Calculated properties

According to B3LYP-D4/C-PCM with no outer waters, the uncharged aqueous species [Ce(C<sub>6</sub>H<sub>5</sub>O<sub>7</sub>)(OH)(H<sub>2</sub>O)<sub>4</sub>] (square antiprismatic, singlet, ligand bound by 1 alcohol O and 2 carboxyl O, protonated at carboxyl O; ligand, in any protonation state: citrate) has a r(Ce–O), ligand alcohol of 2.184 angstrom, a shortest Ce–O bond distance to the ligand's carboxyl O of 2.349 angstrom, a largest distance from Ce to a coordinated carboxyl O atom of 2.397 angstrom, a r(Ce-OH) of 2.126 angstrom, a shortest bond distance between cerium and an aqua ligand of 2.570 angstrom and a length of the longest cerium–water bond of 2.601 angstrom.